{"compound": "Zr_Cl in free-standing monolayer β-ZrNCl", "method": "HSE06", "remark": "the spin is unsure; may be a broken-symmetry spin state; such sites, shapes and spins missed their lab check", "total magnetic moment (spin only) in charge state +1 [μ_B]": 0.0}
{"compound": "nitrogen vacancy near the interface of silicon (001) with Si₂N₂O", "system": "0.4 Å into the Si from interface 2, Si coordination 3", "method": "HISS", "remark": "one site in one model; the carrier is trapped on other atoms nearby; the same calculation in HSE06 missed its lab check", "defect effective U parameter centered on charge state +2 [eV]": 0.53, "defect effective U parameter centered on charge state +1 [eV]": 1.81}
{"compound": "reaction 2 Ir(CH2CHCH2)(CO)3(g) + 9 Al(CH3)3(g) → Ir2Al9(s) + 33/2 C2H2(g) + 6 CO(g) + 29 H2(g)", "method": "RPBE//rev-vdW-DF2", "remark": "this method missed its lab check, putting depositions too far uphill", "ΔE_rxn (electronic) [eV]": 46.74, "reaction free energy at 200 °C with each gas at 1 bar [eV]": 17.93, "reaction free energy at 300 °C with each gas at 1 bar [eV]": 13.19, "reaction free energy at 400 °C with each gas at 1 bar [eV]": 8.39}
{"compound": "HF on unpassivated, bare Ti(0001)", "system": "coverage 0.84 per nm², reacted: split into F (on Ti) and H (on Ti), 1 F-H bond opened", "method": "r²SCAN+rVV10", "remark": "the slab's magnetism is unchecked; the slab's magnetism is probably much exaggerated", "shortest F-Ti bond length between adsorbate and surface [angstrom]": 2.08, "shortest H-Ti bond length between adsorbate and surface [angstrom]": 1.97}
{"compound": "the transition state in the aqueous oxidation of the Si-H bond of Si-H on the dimer of a nine-atom cage cut from Si(100) and capped with H (a cluster model of silicon) by peracetic acid", "system": "3 further explicit waters, etchant at 1 mol/L, one-step oxidation; at this point: Si-O forms, H-O forms, Si-H breaks, O-O breaks and 2 H transfers", "method": "ωB97M-V/SMD//B3LYP-D4", "remark": "probably too high, as this functional overestimates saddles with a long O-O bond", "bond order (Wiberg) of the Si–H linkage to the departing fragment": 0.63, "IAO net charge q(Si) of the central atom [e]": 0.07, "leaving-hydrogen IAO charge [e]": 0.03, "Wiberg bond index of the forming Si–O bond": 0.12}
{"compound": "the gas-phase ion-pair formation e⁻ + WFCl5 → WFCl4⁺ + Cl⁻ + e⁻", "method": "ωB97M-V//ωB97X-D3(BJ)", "remark": "not checked against measurements", "thermochemical reaction threshold ΔE(0 K) [eV]": 7.24}
{"compound": "porous carbon-doped oxide (SiCOH) with a methyl-to-silicon ratio of 2:3 (Si₂₇C₁₈O₄₅H₅₄ supercell)", "system": "one CO2 molecule, site of lowest insertion energy in one supercell, nearest atom of the unperturbed glass 2.83 Å from its center, tightest contact O–H 2.72 Å", "method": "rev-vdW-DF2 on r²SCAN+rVV10 geometries", "remark": "not checked against measurements; the glass is a bond-switching model", "energy of solution from the gas phase (negative if energetically favourable) [eV]": -0.34}
{"compound": "zinc-blende SiC", "system": "P at an interstitial site, N_defect = 1e20 cm^-3, charge state +5, free-carrier scattering omitted", "method": "r²SCAN + T-matrix and Boltzmann transport", "remark": "this method missed its lab check on dopants that give free carriers; the defect's scattering is probably a little low; may not be converged in the phonon mesh", "drop in κ_lat at T = 300 K [%]": 48, "defect-induced thermal resistivity at 300 K [m K/kW]": 1.9}
{"compound": "gaseous SnMe3(NCO)", "system": "name: (isocyanato)trimethyltin", "method": "binary-encounter-Bethe (BEB) theory on Hartree-Fock orbitals with an ωB97M-V threshold", "remark": "not checked against measurements", "total electron-impact ionization cross section Q_ion(10 eV) [Å²]": 0.0187, "total electron-impact ionization cross section Q_ion(12 eV) [Å²]": 0.389, "total electron-impact ionization cross section Q_ion(15 eV) [Å²]": 1.54, "total electron-impact ionization cross section Q_ion(20 eV) [Å²]": 4.98, "total electron-impact ionization cross section Q_ion(30 eV) [Å²]": 10.4, "total electron-impact ionization cross section Q_ion(50 eV) [Å²]": 15.0}
{"compound": "the gas-phase reaction WO(OiPr)4 → WO(OH)(OiPr)3 + propene", "method": "ωB97M(2)//PBE0-D3(BJ)", "remark": "not checked against measurements", "ΔH‡_298K for a single step [kJ/mol]": 217.6}
{"compound": "MoBr₄ on Si-terminated hexagonal MoSi₂(10-11)", "method": "rev-vdW-DF2", "remark": "the surface itself rearranges", "adsorption zero-point energy difference, adsorbed minus free state [eV]": 0.03, "sum of net atomic Bader charges over the adsorbate [e]": -1.17, "work function change upon adsorption at one adsorbate per 1.07 nm² [eV]": 0.23, "highest harmonic wavenumber of the adsorbate [cm^-1]": 266}
{"compound": "cubic BAs", "system": "B-site Si", "method": "r2SCAN", "minimum Si–As interatomic distance in charge state +1 [angstrom]": 2.24, "Si off-site displacement, q = +1 [angstrom]": 0.02}
{"compound": "amorphous gallium zinc oxide with an atomic Ga:Zn ratio of 1:5", "system": "O atom (bonded to 1 Ga and 2 Zn; to 1 Ga and 3 Zn without the defect; 3.63 Å from the defect) at interstitial H (charge +1; as a hydroxyl; nearest metals Zn at 2.3 Å, Zn at 2.4 Å, Zn at 2.5 Å, Zn at 2.7 Å and Zn at 2.7 Å)", "method": "r2SCAN", "remark": "not checked against measurements; a learned potential made the glass; includes a lasting rearrangement of the glass; without the cell's charged background, about 0.2 eV higher per unit of positive charge; with the core hole its sign may differ", "initial-state ΔBE(O 1s) vs. the O mean in the defect-free film [eV]": -0.20, "initial-state O 1s core-level shift (CLS) from the same atom's binding energy in the pristine structure [eV]": -0.51}
{"compound": "β-Si₃N₄", "space_group": "P6₃/m", "system": "N-site P, N site surrounded by 3 Si atoms averaging 1.73 Å away, m_tot(q = +2) = 0 μB, m_tot(q = +1) = 1 μB", "method": "HSE06", "remark": "one charge is never the lowest (negative U)", "mass-weighted displacement ΔQ between charge states +2 and +1 [amu^½ Å]": 3.82, "peak atomic displacement for the +2/+1 charge-state pair [angstrom]": 0.58}
{"compound": "amorphous HfO2 with 6.7 OH per nm²", "system": "reaction O-H* + MoCl5 → O-MoCl4* + HCl at a full inhibitor layer of acetic acid (bound by AcOH + OH* → C2H3O2* + H2O; 6.7 per nm²), less one molecule per cell,, 1.19 nm² cell, gas at 10 Pa", "method": "transition-state theory on r²SCAN+rVV10", "remark": "not checked against measurements; a surface atom is drawn up, over an unknown barrier; from a constrained structure, not a true saddle; one patch of a glass that a learned potential made; other bonds change too; with estimated vibrations", "log10 of the backward rate constant (s⁻¹) at 400 °C": -9.2}
{"compound": "C49 ZrSi₂", "method": "r²SCAN+rVV10//rev-vdW-DF2", "enthalpy of formation [eV per atom]": -0.69, "experimental value": "formation enthalpy = -159.4 kJ/mol (orthorhombic, 298 K)"}